Simulation summary

According to r2SCAN+rVV10, tricarbonyl(trimethylenemethane)ruthenium adsorbed on bare W(110) surface (supercell area of 1.13 nm²) (remark: the adsorbed molecule has a nearly broken bond) has a molecular adsorption energy (negative if bound) of -6.13 eV.
At the HSE06-D3(BJ)//r2SCAN+rVV10 level, Si2H6 adsorbed on SiOCH, modeled as methylated amorphous SiO2 with 2.8 Si-CH3 and 1.4 OH per nm² (supercell area of 1.45 nm²) (remark: not checked against measurements; one patch of a glass that a learned potential made; the slab may have a lower form) shows a molecular adsorption energy (negative if bound) of -0.57 eV.
According to optB88-vdW//r2SCAN+rVV10, tetrakis(dimethylamido)hafnium adsorbed on a full inhibitor layer of HCOOH (bound by HCOOH → CHO2* + ½ H2; 7.6 per nm²), less one molecule per cell, on bare Ru(0001) (1.57 nm² cell) (remark: not checked against measurements) has a molecular adsorption energy (negative if bound) of -1.09 eV.
At the r2SCAN+rVV10 level, MoCl5 adsorbed on a full inhibitor layer of CF3C2H4SH (bound by CF3C2H4SH + NH2* → C3H4SF3* + NH3; 3.4 per nm²), less one molecule per cell, on a-Si3N4 surface bearing 4.3 NH2 groups and 4.3 NH groups per nm² (supercell area of 1.16 nm²) (remark: not checked against measurements; one patch of a glass that a learned potential made; the reference layer relaxed to a lower form; the slab has a lower form) shows a molecular adsorption energy (negative if bound) of -1.09 eV.